Simulation summary

Ba2CoGe2O7 (P-421m) by r2SCAN+U => formation energy -2.38 eV per atom
Ti2Mn4Al3 (P-3m1) by DFT (r2SCAN) => formation energy -0.31 eV per atom
BaMgFe4O7 (Cc) by r2SCAN+U => formation energy -2.02 eV per atom
Cs2CaBr4 (I4/mmm) by r2SCAN+rVV10 => formation energy -2.19 eV per atom